Calculated properties

Calculations on a (110)-oriented LaAgNb₂O₇ surface (space group P4/mmm) with r2SCAN meta-GGA yield a γ_surf of 0.96 J m⁻².
Calculations on a (110)-oriented Y₃Pt surface (space group Pnma) with r2SCAN meta-GGA yield a γ_surf of 1.17 J m⁻².
Calculations on a (111)-oriented Fe₅SiB₂ surface (space group I4/mcm) with r2SCAN meta-GGA yield a γ_surf of 2.47 J m⁻².
With r2SCAN meta-GGA, we obtain for a (211)-oriented C15 HfCo₂ surface (space group Fd3̄m) a γ_surf of 2.61 J m⁻².